HSE06 gives Mn on Ga's site next to interstitial N in wurtzite GaN [P63mc] (charge -1, spin 2, about Cs symmetry, nucleus: Mn with 5 N at 1.92 to 2.12 Å, part of the defect and with the most spin) (remark: not checked against measurements) a ⁵⁵Mn NQCC (eQV_zz/h) of 27.9 MHz and a nuclear quadrupole coupling asymmetry η of 0.24. HSE06 gives Mn incorporated on the Si sublattice in zincblende SiGe (an ordered alloy, charge +1, spin 1, about Td symmetry, nucleus: Mn with 4 Ge at 2.51 Å, part of the defect and with the most spin) (remark: not checked against measurements; may be spin-contaminated) a ⁵⁵Mn NQCC (eQV_zz/h) of 0.00 MHz.